{"compound": "am-HfO2 with 6.7 F per nm² of surface", "system": "reaction HfI2* + F* + SiI4(g) → HfI3* + SiFI3(g) at a top Hf atom (originally bonded to 5 F and 1 O), 1.19 nm^2 surface supercell", "method": "rev-vdW-DF2//r2SCAN+rVV10", "remark": "not checked against measurements; a state may be metastable; one patch of a glass that a learned potential made; the surface is metastable, as it has a lower form", "ligand-uptake reaction energy [eV]": 0.02}